Calculated properties

PET-OMAD-S (machine-learned potential) gives a S-on-Te substitution in AgCuAl<sub>2</sub>Te<sub>4</sub> (I-4, No. 82) (1 in 16) an energy of substitution of -0.7 eV.
PBEsol gives an As-on-Au substitution in Nb<sub>3</sub>Au<sub>2</sub> (I4/mmm, No. 139) (1 in 10) an energy of substitution of 0.0 eV.